Computed values

Calculations on lithium incorporated on the aluminum sublattice (LiAl) in CuAu-ordered GaAlAs2 (ordered alloy) with HSE (remark: may be too deep) yield a transition level above valence band (0/-1) of 0.15 eV, a transition level below conduction band (0/-1) of 1.69 eV, a transition level above valence band (-1/-2) of 0.50 eV and a transition level below conduction band (-1/-2) of 1.35 eV. Calculations on sulfur incorporated on the fluorine sublattice (SF) in trigonal YOF with DD-RSH-CAM (remark: an unsure finite-size correction; the host's gap may be too wide; this method missed its lab check) yield a transition level above valence band (+5/+1) of 3.35 eV and a transition level below conduction band (+5/+1) of 5.17 eV. With HSE, we obtain for Au on Si's site in beta-Si3N4 (P63/m) (in its lowest form at each charge) (remark: not checked against measurements) a transition level above valence band (-2/-3) of 3.35 eV, a pressure coefficient of the transition level's height above the valence band (-2/-3) of -5 meV/GPa and a pressure coefficient of the transition level's depth below the conduction band (-2/-3) of 18 meV/GPa. With HSE, we obtain for N on O's site next to interstitial Cu in monoclinic HfO2 (P21/c) (in its lowest form at each charge) (remark: not checked against measurements) a transition level above valence band (+2/+1) of 1.60 eV, a pressure coefficient of the transition level's height above the valence band (+2/+1) of 0 meV/GPa and a pressure coefficient of the transition level's depth below the conduction band (+2/+1) of 1 meV/GPa. Calculations on Hf vacancy (V_Hf) in an unsupported 1T-HfS2 monolayer with r2SCAN+rVV10 + spin-orbit coupling (remark: one charge is never the lowest in HSE06 (negative U); such values missed their lab check) yield a transition level above valence band (+1/0) of -0.24 eV, a transition level below conduction band (+1/0) of 1.80 eV, a transition level relative to the vacuum level (+1/0) of -6.88 eV, a transition level above valence band (0/-1) of 1.31 eV, a transition level below conduction band (0/-1) of 0.26 eV and a transition level relative to the vacuum level (0/-1) of -5.33 eV. With HSE, we obtain for a nitrogen interstitial (N_i) in zincblende GaP (F-43m) (remark: a lower state may be missing; this method missed its lab check) a transition level above valence band (+1/0) of 0.45 eV, a transition level below conduction band (+1/0) of 1.81 eV, a transition level above valence band (0/-1) of 1.44 eV and a transition level below conduction band (0/-1) of 0.82 eV. With HISS, we obtain for a tungsten interstitial (W_i) in 4H-SiC (P63mc) (total magnetic moment 1 μB for q = +1 and 0 μB for q = 0) (remark: this method missed its lab check) a transition level above valence band (+1/0) of 2.41 eV and a transition level below conduction band (+1/0) of 1.27 eV. Calculations on tin incorporated on the lead sublattice (SnPb) in Pb2ZrTiO6 (R3m) (at the 3a Wyckoff position with 9 O nearest neighbours, average distance 2.77 Å) with G₀W₀@r2SCAN + r2SCAN relaxation energies (remark: the host's gap is unsure; not converged with the cell's size; not checked against measurements) yield a transition level above valence band (+2/0) of 1.38 eV. With DD-r2SCAN, we obtain for rhenium incorporated on the silicon sublattice (ReSi) in zincblende SiGe (ordered compound, not a random alloy, M_tot(q = 0) = 1 μB, M_tot(q = -1) = 0 μB) a transition level above valence band (0/-1) of 0.43 eV and a transition level below conduction band (0/-1) of 0.67 eV. With r2SCAN with HSE06 band edges, we obtain for As on B's site in BN (F-43m) (remark: the host's gap may be too narrow) a transition level above valence band (+1/0) of 4.42 eV and a transition level below conduction band (+1/0) of 1.37 eV. Calculations on a magnesium interstitial (Mg_i) in ZnInGaO4 (R3m) with DD-RSH-CAM + a hydrogenic model with r2SCAN's band mass (remark: a lower state may be missing; the host's gap may be too wide; this method missed its lab check) yield a transition level above valence band (+2/+1) of 4.36 eV, a transition level below conduction band (+2/+1) of 0.11 eV, a transition level above valence band (+1/0) of 4.44 eV and a transition level below conduction band (+1/0) of 0.03 eV. Calculations on hydrogen incorporated on the oxygen sublattice (HO) in α-Al2O3 (R-3c) with G₀W₀@r2SCAN + r2SCAN relaxation energies (remark: the carriers may be the host's own; a charge may not be stable; the host's gap may be too narrow; the carriers probably lie mostly on the host's atoms; not converged with the cell's size; not checked against measurements) yield a transition level above valence band (+1/0) of 8.01 eV and a transition level above valence band (0/-1) of 7.72 eV.